Calculated properties

hexagonal TaWTe4 (P-6m2, #187); rev-vdW-DF2; cell length a 3.616 angstrom; c-axis lattice parameter 13.98 angstrom